Simulation summary

r2SCAN+rVV10 gives hexagonal BaY₃(O₂)F₉ (space group P6̄m2, hexagonal) a mean atomic volume of 15.6 Å³ per atom.